Computed values

Cs$_{6}$GaBAs$_{4}$ (space group C2, No. 5) was studied in r2SCAN, where its calculated density equals 3.818 g/cm3, its average distance from each atom to its closest neighbor equals 2.827 angstrom, its length of lattice vector a equals 10.56 angstrom, its cell parameter along the b axis equals 10.10 angstrom, its unit-cell parameter c equals 10.19 angstrom and its β (conventional cell) equals 109.6 deg.

In$_{3}$Al$_{2}$PN$_{3}$As (space group Pm, No. 6) was studied in r2SCAN (remark: doubtful: the cells may differ in a second way, such as a distortion that only some of them made, so their differences needn't come from the stated change), where its calculated density equals 5.025 g/cm3, its length of lattice vector a equals 6.598 angstrom, its cell parameter along the b axis equals 3.731 angstrom, its unit-cell parameter c equals 14.68 angstrom and its β (conventional cell) equals 91.57 deg.

Within PBEsol, EuS2 (space group Immm) is found to have a calculated density of 5.264 g/cm3, an average distance from each atom to its closest neighbor of 2.516 angstrom, a length of lattice vector a of 4.008 angstrom, a cell parameter along the b axis of 5.424 angstrom, a unit-cell parameter c of 12.54 angstrom and an average distance between each S atom and its closest neighbour of 2.407 angstrom.

Within r2SCAN, Cu3AuIn5Sn3 (space group Cm) is found to have a calculated density of 8.296 g/cm3, an average distance from each atom to its closest neighbor of 2.754 angstrom, a length of lattice vector a of 9.053 angstrom, a cell parameter along the b axis of 9.065 angstrom, a unit-cell parameter c of 7.859 angstrom and a β (conventional cell) of 125.1 deg.

Na3AgAl2B2S8 (space group C2) was studied in PBEsol, where its calculated density equals 2.803 g/cm3, its average distance from each atom to its closest neighbor equals 2.159 angstrom, its length of lattice vector a equals 8.493 angstrom, its cell parameter along the b axis equals 8.350 angstrom, its unit-cell parameter c equals 8.502 angstrom and its β (conventional cell) equals 90.10 deg.

Within PBEsol, Pu4O4I3Cl (space group I4mm) is found to have a calculated density of 8.597 g/cm3, an average distance from each atom to its closest neighbor of 2.605 angstrom, a length of lattice vector a of 5.526 angstrom, a unit-cell parameter c of 18.43 angstrom, an average distance d$_{avg}$ from Cl to the 18 nearest atoms of 3.778 angstrom and an average distance d$_{avg}$ from I to the 18 nearest atoms of 3.884 angstrom.

Within PBEsol, Mg$_{3}$Zn$_{5}$O$_{8}$ (space group Pm, No. 6) is found to have a calculated density of 4.621 g/cm3, an average distance from each atom to its closest neighbor of 1.970 angstrom, a length of lattice vector a of 5.573 angstrom, a cell parameter along the b axis of 3.252 angstrom, a unit-cell parameter c of 10.62 angstrom and a β (conventional cell) of 99.56 deg.

Within r2SCAN, Fe$_{2}$CoNi$_{5}$ (space group Cmmm, No. 65) is found to have a calculated density of 8.875 g/cm3, an average distance from each atom to its closest neighbor of 2.467 angstrom, a length of lattice vector a of 6.986 angstrom, a cell parameter along the b axis of 7.103 angstrom, a unit-cell parameter c of 3.500 angstrom and an average distance d$_{avg}$ from Co to the 12 nearest atoms of 2.484 angstrom.

Within PBEsol, AgAlO2 (space group I-42d) is found to have a calculated density of 5.528 g/cm3, an average distance from each atom to its closest neighbor of 1.915 angstrom, a length of lattice vector a of 4.925 angstrom, a unit-cell parameter c of 8.264 angstrom and an average distance d$_{avg}$ from O to the 4 nearest atoms of 2.064 angstrom.

AlB$_{2}$AsPSb (space group Cm, No. 8) was studied in HSE06, where its calculated density equals 4.403 g/cm3, its average distance from each atom to its closest neighbor equals 2.144 angstrom, its length of lattice vector a equals 19.22 angstrom, its cell parameter along the b axis equals 3.639 angstrom, its unit-cell parameter c equals 6.307 angstrom and its β (conventional cell) equals 109.1 deg.

CsK$_{3}$Hf$_{4}$Te$_{8}$ (space group R3m, No. 160) was studied in r2SCAN, where its calculated density equals 6.421 g/cm3, its average distance from each atom to its closest neighbor equals 3.070 angstrom, its length of lattice vector a equals 8.294 angstrom, its unit-cell parameter c equals 25.85 angstrom, its average distance d$_{avg}$ from K to the 6 nearest atoms equals 3.536 angstrom and its average distance d$_{avg}$ from Cs to the 6 nearest atoms equals 3.598 angstrom.

Nb$_{3}$S (space group Pm$\bar{3}$n, No. 223) was studied in r2SCAN, where its calculated density equals 8.011 g/cm3, its average distance from each atom to its closest neighbor equals 2.600 angstrom, its length of lattice vector a equals 5.051 angstrom and its average distance d$_{avg}$ from S to the 12 nearest atoms equals 2.823 angstrom.

Pd$_{8}$Cd$_{3}$Ga (space group P1, No. 1) was studied in r2SCAN, where its calculated density equals 10.96 g/cm3, its average distance from each atom to its closest neighbor equals 2.667 angstrom, its length of lattice vector a equals 4.681 angstrom, its cell parameter along the b axis equals 6.688 angstrom, its unit-cell parameter c equals 6.926 angstrom and its average distance d$_{avg}$ from Cd to the 12 nearest atoms equals 2.864 angstrom.

CsFeI$_{3}$ (space group C2/m, No. 12) was studied in PBEsol, where its calculated density equals 4.664 g/cm3, its average distance from each atom to its closest neighbor equals 2.814 angstrom, its length of lattice vector a equals 13.24 angstrom, its cell parameter along the b axis equals 9.421 angstrom, its unit-cell parameter c equals 6.544 angstrom and its β (conventional cell) equals 96.56 deg.

Within r2SCAN, RuSnPb (space group Ima2, No. 46) is found to have a calculated density of 11.43 g/cm3, an average distance from each atom to its closest neighbor of 2.811 angstrom, a length of lattice vector a of 5.860 angstrom, a cell parameter along the b axis of 6.521 angstrom, a unit-cell parameter c of 6.497 angstrom and an average distance d$_{avg}$ from Sn to the 15 nearest atoms of 3.285 angstrom.

Within r2SCAN, CuNiAl12 (space group R-3) is found to have a calculated density of 3.537 g/cm3, an average distance from each atom to its closest neighbor of 2.697 angstrom, a length of lattice vector a of 7.309 angstrom, a unit-cell parameter c of 13.58 angstrom, an average distance d$_{avg}$ from Ni to the 12 nearest atoms of 2.727 angstrom and an average distance d$_{avg}$ from Cu to the 12 nearest atoms of 2.766 angstrom.